Task: estimate the rev-vdW-DF2 result for Ir* on Ir(211) in the presence of 11.0 preadsorbed O* per nm² (1.09 nm² cell) (remark: the layer rearranges into a higher form than its reference, and a lower one may exist; an adsorbed state may be short-lived; the search may have missed a lower arrangement of the layer).
Answer: nearest-neighbor distance from adsorbate Ir to surface Ir 2.58 Å